[transition-state theory on r2SCAN+rVV10] clean Cu(111), (cyclopentadienyl)trimethoxohafnium adsorbed, 0.88 nm² surface unit cell, gas-phase pressure of 10 Pa: log10 of the equilibrium fractional coverage by the intact molecule at 250 °C, ignoring reactions = -3.9
[transition-state theory on optB88-vdW//r2SCAN+rVV10] methylated amorphous SiO2 (a model of SiOCH), with 2.8 Si-CH3 and 1.4 OH per nm², 3-hexyne adsorbed, 1.45 nm² cell, gas at 10 Pa (remark: not checked against measurements; one patch of a glass that a learned potential made; the slab may have a lower form): log10 of the equilibrium fractional coverage by the intact molecule at 250 °C, ignoring reactions = -4.2
[transition-state theory on optB88-vdW//r2SCAN+rVV10] a-Si3N4 slab terminated by NH2 (4.3 nm⁻²) and NH (4.3 nm⁻²), tricarbonyl(trimethylenemethane)ruthenium adsorbed on a full inhibitor layer of butanal (bound by butanal → C4H8O*; 0.9 per nm²), 1.16 nm² surface unit cell, gas-phase pressure of 10 Pa (remark: not checked against measurements; one patch of a glass that a learned potential made; the slab has a lower form; with estimated vibrations): log10 of the equilibrium fractional coverage by the intact molecule at 250 °C, ignoring reactions = -5.7
[transition-state theory on r2SCAN+rVV10] clean W(110), tetrakis(dimethylamido)hafnium adsorbed on a full inhibitor layer of isopropanol (bound by iPrOH → C3H7O* + ½ H2; 4.0 per nm²), 1.48 nm² surface unit cell, gas-phase pressure of 10 Pa (remark: not checked against measurements; with estimated vibrations): log10 of the equilibrium fractional coverage by the intact molecule at 250 °C, ignoring reactions = -9.0
[transition-state theory on optB88-vdW//r2SCAN+rVV10] amorphous Al2O3 with 7.2 OH per nm², MoO2Cl2 adsorbed on a full inhibitor layer of aniline (bound by aniline + OH* → C6H6N* + H2O; 4.5 per nm²), 1.11 nm² cell, gas at 10 Pa (remark: not checked against measurements; one patch of a glass that a learned potential made; the slab has a lower form; with estimated vibrations): log10 of the equilibrium fractional coverage by the intact molecule at 400 °C, ignoring reactions = -10.4
[transition-state theory on optB88-vdW//r2SCAN+rVV10] clean Ru(0001), tetrakis(ethylmethylamido)hafnium adsorbed on a full inhibitor layer of butylphosphonic acid (bound by BuPO3H2 → PC4H10O3* + ½ H2; 5.7 per nm²), 1.57 nm² surface unit cell, gas-phase pressure of 10 Pa (remark: not checked against measurements; the reference layer relaxed to a lower form; with estimated vibrations): log10 of the equilibrium fractional coverage by the intact molecule at 250 °C, ignoring reactions = -7.5
[transition-state theory on HSE06-D3(BJ)//r2SCAN+rVV10] amorphous HfO2 with 6.7 OH per nm², bis(ethylcyclopentadienyl)ruthenium adsorbed on a full inhibitor layer of acetic acid (bound by AcOH + OH* → C2H3O2* + H2O; 6.7 per nm²), 1.19 nm² cell, gas at 10 Pa (remark: not checked against measurements; one patch of a glass that a learned potential made; with estimated vibrations): log10 of the equilibrium fractional coverage by the intact molecule at 250 °C, ignoring reactions = -7.8